First-principles data

Within LDA, MoPb₂ [P6₂22] is found to have a density ρ of 13.44 g cm⁻³, a mean distance to the closest neighbouring atom of 2.929 Å, a unit cell dimension a of 5.403 Å, a cell parameter along the c axis of 7.482 Å and a mean Pb-site bond distance (CN = 10) of 3.051 Å.

In experiments on HGaO2 (orthorhombic, Pnma), the density is 5.23 g/cm³ (298 K). Within PBE, HGaO₂ [Pnnm] is found to have a density ρ of 5.307 g cm⁻³, a mean distance to the closest neighbouring atom of 1.415 Å, a unit cell dimension a of 4.312 Å, a b lattice parameter of 4.960 Å, a cell parameter along the c axis of 3.006 Å and a shortest Ga nearest-neighbor distance of 2.015 Å.

Pb2ZrTiO6 [Amm2] was studied in PBEsol, where its density ρ equals 7.963 g cm⁻³, its mean distance to the closest neighbouring atom equals 2.009 Å, its unit cell dimension a equals 7.931 Å, its b lattice parameter equals 5.762 Å, its cell parameter along the c axis equals 5.928 Å and its mean Pb-site bond distance (CN = 12) equals 2.899 Å.

Within r2SCAN, Pb₂InVO₆ [P4/mmm] is found to have a density ρ of 8.592 g cm⁻³, a mean distance to the closest neighbouring atom of 2.104 Å, a unit cell dimension a of 4.044 Å, a cell parameter along the c axis of 7.990 Å and a mean Pb-site bond distance (CN = 12) of 2.853 Å.

PbMg₂S₂Se [P3m1] was studied in PBE, where its density ρ equals 3.907 g cm⁻³, its mean distance to the closest neighbouring atom equals 2.566 Å, its unit cell dimension a equals 4.194 Å, its cell parameter along the c axis equals 11.13 Å and its mean Mg-site bond distance (CN = 4) equals 2.548 Å.

InGaAl2S6 [R3] was studied in PBE, where its density ρ equals 3.741 g cm⁻³, its mean distance to the closest neighbouring atom equals 2.414 Å, its unit cell dimension a equals 6.252 Å, its cell parameter along the c axis equals 16.95 Å and its mean first-shell distance at the S site equals 2.478 Å.

PbSn [I-4m2] was studied in PBE, where its density ρ equals 8.732 g cm⁻³, its mean distance to the closest neighbouring atom equals 3.179 Å, its unit cell dimension a equals 6.143 Å, its cell parameter along the c axis equals 3.285 Å and its mean Pb-site bond distance (CN = 6) equals 3.215 Å.

Within PBE+D3(BJ), AuGaSe₂ [P3m1] is found to have a density ρ of 7.599 g cm⁻³, a mean distance to the closest neighbouring atom of 2.608 Å, a unit cell dimension a of 4.062 Å, a cell parameter along the c axis of 6.495 Å and a mean Ga-site bond distance (CN = 7) of 2.708 Å.

Experiment gives InGeSbTe4 (trigonal) a density of 6.4722 g/cm³ (X-ray density from lattice parameters). InGeSbTe₄ [I4̄m2] was studied in PBEsol, where its density ρ equals 6.463 g cm⁻³, its mean distance to the closest neighbouring atom equals 2.952 Å, its unit cell dimension a equals 5.985 Å, its cell parameter along the c axis equals 11.76 Å and its mean In-site bond distance (CN = 6) equals 2.987 Å.

CuMgAlAs₂ [Pmmm] was studied in PBE, where its density ρ equals 3.885 g cm⁻³, its mean distance to the closest neighbouring atom equals 2.578 Å, its unit cell dimension a equals 3.699 Å, its b lattice parameter equals 4.362 Å, its cell parameter along the c axis equals 7.010 Å and its mean Mg-site bond distance (CN = 8) equals 2.814 Å.

Experiment gives TaS2 (R3m) a = 3.34 Å (6R). Experiment gives TaS2 (trigonal) a density of 7.16 g/cm³ (powder, x-ray diffraction). 6R-tantalum disulfide (initial space group R3m, form 2) was studied in PBE+D3(BJ), where its density ρ equals 7.352 g cm⁻³, its mean distance to the closest neighbouring atom equals 2.465 Å, its unit cell dimension a equals 3.316 Å, its cell parameter along the c axis equals 34.88 Å and its shortest Ta nearest-neighbor distance equals 2.462 Å.

BaRu2 [P6/mmm] was studied in PBE, where its density ρ equals 7.218 g cm⁻³, its mean distance to the closest neighbouring atom equals 2.776 Å, its unit cell dimension a equals 4.130 Å, its cell parameter along the c axis equals 5.287 Å and its mean Ru-site bond distance (CN = 3) equals 2.384 Å.